clean monoclinic ZrO2(-111) surface, N atom (bonded to N and O) of intact adsorbed N2O, coverage 0.75 per nm² by r2SCAN+rVV10 => bond length d(N-N) 1.12 Å, bond length d(N-O) 1.19 Å, vertical distance above the highest heavy atom of the adsorbate-free surface 1.9 Å